tetragonal ordered Ba0.5Sr0.5WO4 (I-4m2) / SevenNet-l3i5 (machine-learned potential) (remark: without LO-TO splitting) / highest phonon wavenumber at q = 0 (without LO–TO splitting) 904 cm^-1
trigonal Y2MgS3 (P-3m1) / PET-OMAD-S (machine-learned potential) (remark: without LO-TO splitting) / highest phonon wavenumber at q = 0 (without LO–TO splitting) 340 cm^-1
tetragonal Cu5Ni2Pt (I4/mmm) / MACE-MPA-0 (machine-learned potential) (remark: without LO-TO splitting) / highest phonon wavenumber at q = 0 (without LO–TO splitting) 245 cm^-1
monoclinic BaSI (C2/m) / DFT (PBEsol) (remark: without LO-TO splitting) / highest phonon wavenumber at q = 0 (without LO–TO splitting) 490 cm^-1